First-principles data

Formula, Symmetry, System, Functional, Result
TiGeO₄, "Cmmm, no. 65", 5 GPa, r²SCAN, lowest Γ-point phonon frequency excluding acoustic modes (imaginary reported as negative) 140.0 cm⁻¹
Ag₂CdSiSe₄, "I-42m, no. 121", -, B3LYP+SOC, lowest Γ-point phonon frequency excluding acoustic modes (imaginary reported as negative) 37.22 cm⁻¹
Ni3In2Ge, P6/mmm, -0.8% biaxial strain in the (11-20) plane, PBEsol, lowest Γ-point phonon frequency excluding acoustic modes (imaginary reported as negative) -26.79 cm⁻¹
In₃Al₂SbTe₆, "C2/m, no. 12", -, r²SCAN, lowest Γ-point phonon frequency excluding acoustic modes (imaginary reported as negative) 42.57 cm⁻¹
NaZrAsO₅, "C2/c, no. 15", -, PBEsol, lowest Γ-point phonon frequency excluding acoustic modes (imaginary reported as negative) 52.97 cm⁻¹; mean high-frequency relative permittivity 3.642; static refractive index n(0) averaged over directions 1.908
KNaBa₂Br₆, "R3, no. 146", +1.5% equibiaxial strain in (0001), r²SCAN, lowest Γ-point phonon frequency excluding acoustic modes (imaginary reported as negative) 42.96 cm⁻¹; mean high-frequency relative permittivity 2.656; static refractive index n(0) averaged over directions 1.630; signed birefringence (nε − nω) -0.014
Au₅Ag, "Cmmm, no. 65", -0.5% axial strain in the [010] direction, EAM (force field), lowest Γ-point phonon frequency excluding acoustic modes (imaginary reported as negative) 72.05 cm⁻¹
Sc2O2S, P-3m1, -, r²SCAN, "lowest Γ-point phonon frequency excluding acoustic modes (imaginary reported as negative) 196.6 cm⁻¹; κl,avg (300 K) 15.29 W m⁻¹ K⁻¹; lattice thermal conductivity perpendicular to the c axis at 300 K 16.95 W m⁻¹ K⁻¹; c-axis component of the lattice thermal conductivity tensor at 300 K 11.97 W m⁻¹ K⁻¹; average lattice thermal conductivity of the isotopically pure crystal at 300 K 15.43 W m⁻¹ K⁻¹"